Computed values

Within DFT-r2SCAN, Fe substituting for Cr in WMo2Cr (P4/mmm) (1 in 8) is found to have a largest local magnetic moment (spin contribution) of 2.814 Bohr magnetons.
niobium(IV) selenide (P-6m2) was studied in rVV10, where its density of electronic states g(E) within roughly 0.4 eV on either side of the Fermi level equals 0.764 states/eV per atom.